Computed values

Formula; Space group; System; Functional; Result
CInNZr₃; P3̄m1; neutral Vac_N center, supercell of 36 atoms; HSE06; DOS within ~0.4 eV of EF 0.301 states/eV per atom
C₂SiZr₄; Cmcm; B_C center, on 1 of 8 sublattice sites; r2SCAN+SOC; DOS within ~0.4 eV of EF 0.469 states/eV per atom
Pd13Te3; Fd-3m; Ni substituting for Pd (next to 1 Te), 1 in 26; PBEsol; DOS within ~0.4 eV of EF 0.645 states/eV per atom
Ba₃MnO₆Sb₂; P3̄; Cs_Ba center (9-fold site), on 1 of 9 sublattice sites; BEEF-vdW; "DOS within ~0.4 eV of EF 0.214 states/eV per atom; spin polarization near the Fermi level 5.36 %; total magnetic moment per cell 12.71 μB; largest on-site spin moment 4.342 μB"
Nb₃S₄; P6₃/m; -; vdW-DF2; DOS within ~0.4 eV of EF 0.455 states/eV per atom
RuPdZnGa; F-43m; neutral Zn-on-Ga antisite, 32-atom cell; HSE06; DOS within ~0.4 eV of EF 0.292 states/eV per atom
Cr2Co; I4/mmm; neutral Cr vacancy, 27-atom cell; LDA; DOS within ~0.4 eV of EF 1.131 states/eV per atom
C₅TaTi₄; I4/m; neutral Vac_C center (next to 1 Ta and 5 Ti), supercell of 30 atoms; r²SCAN; DOS within ~0.4 eV of EF 0.208 states/eV per atom